DFT results

formula  space group  system  method  adsorption energy of whole CO2 in RPBE [eV]
In₂Tl₂PtPd₃Ba₂  P4̄m2  (112) slab  RPBE  -0.56
Cu₇V₁₀Mg  C2/m  (001) slab  RPBE  -0.25
InPtPdNa₂  Imm2  (100) slab  RPBE  -0.46